Calculated properties

| Compound | Symmetry | System | Theory | Remark | Isotropic ²⁷Al hyperfine coupling a [MHz] | Axial ²⁷Al hyperfine coupling b (A∥ = a + 2b) [MHz] |
|---|---|---|---|---|---|---|
| wurtzite AlN | P63mc | Ca on Al's site next to Ge on Al's site, charge -1, spin 1/2, about C1 symmetry, nucleus: Al with 4 N at 1.83 to 1.90 Å, 3.27 Å from the atom with the most spin | HSE06 hybrid DFT | this charge is never the stable one; the isotropic part lacks core polarization | 26.4 | 2.35 |